DFT results

compound	symmetry	system	theory	result
Ag2Si2O5	Ccc2	-	r2SCAN	formation energy -2.00 eV/atom
C1b PtMnSb(110) slab	-	slab: large	RPBE	adsorption energy of O by RPBE 0.34 eV